First-principles data

When Fe substituting for Co in Cu₂CoSnS₄ (CCoTS) (space group I4̄2m, tetragonal) (1 in 4) is calculated with DFT-r2SCAN, the lattice constant a is 5.392 Å, the lattice constant c is 10.70 Å, the mean distance from the doped site to its 4 nearest neighbours is 2.303 Å and the change in volume per atom is 0.407 %.
We ran HSE06@PBE on a (001) slab of NaH (sodium hydride) (space group Fm3̄m, cubic) (7.2 Å film) and found that its ionization potential is 4.9 eV.
When Ga₂InCu₃S₃Se₃ (space group P31m, trigonal) is calculated with PW91 (remark: doubtful: it includes the strain energy of another functional's geometry), the energy of mixing from CuInSSe and CuGaSSe in the P3m1 structure is -3.888 meV/atom.
We ran DFT-PBE on Ag substituting for Ni (site 1 of 2) in Ni₃CoSi₈ (space group Cmmm, orthorhombic) (1 in 6) and found that its substitution energy is 3.4 eV.